{"formula": "elemental silicon (Si)", "sg": "Fd-3m", "case": "Si-site Ge impurity at the 30-degree Shockley partial dislocation, Burgers vector 1/6⟨112⟩, line along ⟨110⟩, glide plane (111), core structure: glide set, with its core atoms paired along the line, one defect per 15.4 Å of line", "xc": "r²SCAN", "d_NN(Ge) at the dislocation core, q = 0 [angstrom]": 2.37, "Löwdin atomic charge of Ge at the dislocation core (defect charge state 0) [e]": -0.08, "core-centre distance of the minimum-energy site, charge 0 [angstrom]": 3.3, "percentage excess in Voronoi volume, in the pristine core, at its preferred site in charge state 0 [%]": 3.7}
{"formula": "aluminium (Al)", "sg": "Fm-3m", "case": "Ge_Al at the 1/2⟨110⟩ edge dislocation, Burgers vector b = 1/2⟨110⟩, ξ = ⟨112⟩, glide on (111), linear defect density of 1 per 9.8 Å", "xc": "GGA-PBEsol", "bulk value of the shortest Ge bond length [angstrom]": 2.85, "Löwdin atomic charge on Ge (bulk) [e]": -0.08}
{"formula": "gallium mononitride (GaN)", "sg": "P63mc", "case": "Ga-site Ge at a c-type TSD, screw dislocation, b = [0001], line parallel to b, lowest-energy core configuration found, 1 defect per 10.4 Å of dislocation length", "xc": "r²SCAN", "d_NN(Ge) at the dislocation core, q = +1 [angstrom]": 1.86, "Löwdin atomic charge of Ge at the dislocation core (defect charge state +1) [e]": 0.84, "core-centre distance of the minimum-energy site, charge +1 [angstrom]": 0.9, "percentage excess in Voronoi volume, in the pristine core, at its preferred site in charge state +1 [%]": 9.0}
{"formula": "elemental tantalum (Ta)", "sg": "Im-3m", "case": "Ge_Ta at the 1/2⟨111⟩ edge dislocation, Burgers vector b = 1/2⟨111⟩, ξ = ⟨112⟩, glide on (110), linear defect density of 1 per 8.0 Å", "xc": "GGA-PBEsol", "bulk value of the shortest Ge bond length [angstrom]": 2.84, "Löwdin atomic charge on Ge (bulk) [e]": -0.45}
{"formula": "copper (Cu)", "sg": "Fm-3m", "case": "Ge_Cu at the 1/2⟨110⟩ edge dislocation, Burgers vector b = 1/2⟨110⟩, ξ = ⟨112⟩, glide on (111), linear defect density of 1 per 8.7 Å", "xc": "GGA-PBEsol", "shortest bond length of Ge at the dislocation core [angstrom]": 2.46, "q_Löwdin(Ge) at the dislocation core [e]": -1.15, "distance of the lowest-energy site from the dislocation core centre [angstrom]": 3.0, "excess Voronoi volume of its most stable site in the clean dislocation core [%]": 5.2}
{"formula": "W", "sg": "Im-3m", "case": "Ge on W's site at the 1/2⟨111⟩ screw dislocation, Burgers vector 1/2⟨111⟩, line along ⟨111⟩, one defect per 8.2 Å of line", "xc": "GGA-PBEsol", "bulk value of the shortest Ge bond length [angstrom]": 2.75, "Löwdin atomic charge on Ge (bulk) [e]": -0.42}
{"formula": "carborundum (SiC)", "sg": "F-43m", "case": "Ge substituting for Si at the (110) antiphase boundary, laterally displaced from the ideal structure, net charge 0 e (e > 0)", "xc": "r²SCAN", "nearest-neighbor distance of Ge on the site nearest the fault plane [angstrom]": 1.943, "Ge nearest-neighbour distance far from the fault plane [angstrom]": 1.955, "relaxation volume far from the fault [Å3]": 3.0}
{"formula": "Ge atom inserted into amorphous Al2O3", "case": "charge state +3, averaged over the lowest-energy site in each cell", "xc": "r²SCAN", "remark": "this method missed its lab check; a learned potential made the glass", "nearest-neighbour distance from Ge [angstrom]": 1.85}